Simulation summary

compound	space group	system	method	remark	result
α-Al2O3	-	As substitutional on O (As_O), total spin moment of 1 μB in the +2 charge state and 0 μB in the +1 charge state	HSE06 hybrid DFT	one charge is never the lowest (negative U); such values missed their lab check	PL FWHM (0 K, electron capture, initial charge +2) 0.70 eV; PL band width W(0 K) for hole capture by the +1 state 0.64 eV
cubic BAs	F-43m	Ti on B's site, net spin 0 μB at charge +1 and 1 μB at charge 0, in a metastable form at charge +1	DD-r²SCAN	such values missed their lab check	PL FWHM (0 K, electron capture, initial charge +1) 0.08 eV; PL band width W(0 K) for hole capture by the 0 state 0.08 eV
wurtzite GaN	P63mc, no. 186	vacancy–S complex (V_Ga–S_N), total spin moment of 2 μB in the 0 charge state and 1 μB in the -1 charge state	r2SCAN meta-GGA	such values missed their lab check	PL FWHM (0 K, electron capture, initial charge 0) 0.31 eV; PL band width W(0 K) for hole capture by the -1 state 0.31 eV
zinc-blende AlAs	F-43m	Ti on Al's site, net spin 0 μB at charge +1 and 1 μB at charge 0	r2SCAN meta-GGA	such values missed their lab check	PL FWHM (0 K, electron capture, initial charge +1) 0.16 eV; PL band width W(0 K) for hole capture by the 0 state 0.16 eV
ferroelectric orthorhombic HfO2	-	C substitutional on O (C_O), 4-fold Hf-coordinated O site, mean distance 2.18 Å, total magnetic moment 1 μB for q = +3 and 0 μB for q = +2	HISS	it has rearranged away from the named sites; such values missed their lab check	PL FWHM (0 K, electron capture, initial charge +3) 0.54 eV; PL band width W(0 K) for hole capture by the +2 state 0.55 eV
quartz (O2Si)	P3221, no. 154	Sn–P complex (Sn_Si–P_Si), spin-polarized, total moment 1 μB at charge state 0 and 0 μB at charge state -1, not the lowest-energy structure but a metastable one at charge state -1	HSE06 hybrid DFT	such values missed their lab check	PL FWHM (0 K, electron capture, initial charge 0) 0.60 eV; PL band width W(0 K) for hole capture by the -1 state 0.59 eV
4H-CSi	-	H–Ge complex (H_i–Ge_Si), at the k site of Si, total magnetic moment 1 μ_B for q = 0 and 0 μ_B for q = -1	DD-r²SCAN	one charge is never the lowest (negative U); the pair isn't bound at some charges; such values missed their lab check	PL FWHM (0 K, electron capture, initial charge 0) 0.52 eV; PL band width W(0 K) for hole capture by the -1 state 0.47 eV
Si-I	-	S–N complex (S_Si–N_Si), total spin moment of 0 μB in the +1 charge state and 1 μB in the 0 charge state	HISS	depends on the cell's size; such values missed their lab check	PL band width W(0 K) for hole capture by the 0 state 0.06 eV
monoclinic Ga2O3	-	H–N complex (H_i–N_O), on O bonded to 3 Ga at 1.87 Å on average, magnetization 1 μB per cell at charge +1 and 0 μB per cell at charge 0, not the lowest-energy form at charge 0	r2SCAN meta-GGA	one charge is never the lowest (negative U); the host also self-traps holes; such values missed their lab check	PL band width W(0 K) for hole capture by the 0 state 0.53 eV
BN	F-43m, no. 216	Cr substitutional on B (Cr_B), total spin moment of 4 μB in the -1 charge state and 5 μB in the -2 charge state	DD-r²SCAN	such values missed their lab check	PL band width W(0 K) for hole capture by the -2 state 0.56 eV
C-type O3Y2	-	Fe substitutional on Y (Fe_Y), 6-fold O-coordinated Y site, mean distance 2.28 Å, total magnetic moment 5 μB for q = 0 and 4 μB for q = -1	HSE06 hybrid DFT	the host also self-traps holes; such values missed their lab check	PL band width W(0 K) for hole capture by the -1 state 0.59 eV
hafnium zirconium oxide HfZrO4	Pc, no. 7	H–Ta complex (H_i–Ta_Hf), spin-polarized, total moment 1 μB at charge state -1 and 0 μB at charge state -2, not the lowest-energy structure but a metastable one at charge state -1	HISS	a lower electronic state was found; the host also self-traps holes; such values missed their lab check	PL band width W(0 K) for hole capture by the -2 state 0.48 eV
zinc-blende GaP	-	P interstitial (P_i), spin-polarized, total moment 0 μB at charge state +1 and 1 μB at charge state 0, not the lowest-energy structure but a metastable one at charge state 0	r2SCAN meta-GGA	such values missed their lab check	PL band width W(0 K) for hole capture by the 0 state 0.21 eV
zinc-blende SeZn	-	Ag substitutional on Zn (Ag_Zn), total spin moment of 1 μB in the 0 charge state and 0 μB in the -1 charge state	r2SCAN meta-GGA	such values missed their lab check	PL FWHM (0 K, electron capture, initial charge 0) 0.12 eV; PL band width W(0 K) for hole capture by the -1 state 0.11 eV
rutile O2Sn	-	Os substitutional on Sn (Os_Sn), total spin moment of 3 μB in the +1 charge state and 2 μB in the 0 charge state	DD-r²SCAN	such values missed their lab check	PL band width W(0 K) for hole capture by the 0 state 0.48 eV
β-N4Si3	-	C–B complex (C_N–B_Si), 3-fold Si-coordinated N site, mean distance 1.73 Å, total magnetic moment 0 μB for q = +2 and 1 μB for q = +1	DD-r²SCAN	such values missed their lab check	PL FWHM (0 K, electron capture, initial charge +2) 0.61 eV
zinc-blende AsGa	-	Mo substitutional on Ga (Mo_Ga), total spin moment of 2 μB in the +1 charge state and 1 μB in the 0 charge state	HISS	the spin is unsure; such values missed their lab check	PL FWHM (0 K, electron capture, initial charge +1) 0.10 eV; PL band width W(0 K) for hole capture by the 0 state 0.10 eV
rutile TiO2	P42/mnm	Co on Ti's site, net spin 4 μB at charge -1 and 3 μB at charge -2	r2SCAN meta-GGA	the spin is unsure; a lower electronic state was found; depends on the cell's size; such values missed their lab check	PL FWHM (0 K, electron capture, initial charge -1) 0.47 eV
c-In2O3	-	Hg substitutional on In (Hg_In), 6-fold O-coordinated In site, mean distance 2.19 Å, total magnetic moment 1 μB for q = 0 and 0 μB for q = -1	HISS	the host also self-traps holes; such values missed their lab check	PL band width W(0 K) for hole capture by the -1 state 0.44 eV
C	Fd-3m	Pd on C's site, net spin 1 μB at charge +1 and 2 μB at charge 0	HSE06 hybrid DFT	the spin is unsure; such values missed their lab check	PL FWHM (0 K, electron capture, initial charge +1) 0.18 eV; PL band width W(0 K) for hole capture by the 0 state 0.22 eV
hexagonal La2O3	-	N substitutional on O (N_O), spin-polarized, total moment 0 μB at charge state +1 and 1 μB at charge state 0, not the lowest-energy structure but a metastable one at charge state 0	HSE06 hybrid DFT	one charge is never the lowest (negative U); the host also self-traps holes; such values missed their lab check	PL band width W(0 K) for hole capture by the 0 state 0.43 eV
zinc-blende CdTe	F-43m	Pd on Cd's site, net spin 2 μB at charge 0 and 1 μB at charge -1	r2SCAN meta-GGA	such values missed their lab check	PL FWHM (0 K, electron capture, initial charge 0) 0.09 eV; PL band width W(0 K) for hole capture by the -1 state 0.09 eV
zinc-blende SZn	F-43m, no. 216	Ti substitutional on Zn (Ti_Zn), total spin moment of 1 μB in the +1 charge state and 2 μB in the 0 charge state	r2SCAN meta-GGA	such values missed their lab check	PL FWHM (0 K, electron capture, initial charge +1) 0.24 eV; PL band width W(0 K) for hole capture by the 0 state 0.24 eV
indium gallium zinc oxide InGaZnO4	P2/m, no. 10	F–Si complex (F_i–Si_Ga), ordered cation arrangement, net magnetization 2 μB (q = +2), 1 μB (q = +1)	DD-r²SCAN	the same atoms are lower as another defect; the pair isn't bound at some charges; such values missed their lab check	PL FWHM (0 K, electron capture, initial charge +2) 0.53 eV